DFT-HSE06 run on cubic boron monophosphide, Ta substitutional on B (TaB) finished: d_min(Ta–P), q = +2 = 2.26 Å, Ta displacement from the ideal lattice site, charge state +2 = 0.87 Å, d_min(Ta–P), q = +1 = 2.25 Å, Ta displacement from the ideal lattice site, charge state +1 = 1.01 Å